Calculated properties

formula; symmetry; method; result
Rb5AgSe3; Cmc21; r²SCAN; mean atomic volume 43.5 A^3/atom
CaCu2S2; P-3m1, no. 164; HSE06, on the structure from HSE06, of the electrons alone; "refractive index n (HSE06) 2.514; optical birefringence from the HSE06 hybrid functional 0.032"
calcium gallate (CaGa2O4); P21/m, no. 11; r²SCAN+rVV10; net spin moment 0.00 μB/atom
bismuth arsenate (BiAsO4); I41/a, no. 88; r²SCAN; clamped-ion permittivity ε∞ computed with the r2SCAN functional 4.98
LiFe2Cl5; I41/amd; r²SCAN+U; ΔHf -1.32 eV/atom
CrKTe2; P-3m1, no. 164; PBE; "calculated density 4.80 g/cm³; energy relative to competing phases -19 meV/atom; atomisation energy per atom 3.01 eV/atom"
AcNbO4; I41/a; PBE0; net spin moment 0.00 μB/atom
FeLa2MgO6; I4/m, no. 87; PBE; "calculated density 6.44 g/cm³; energy relative to competing phases 6 meV/atom; atomisation energy per atom 6.03 eV/atom; DOS(EF) 0.65 per eV per atom"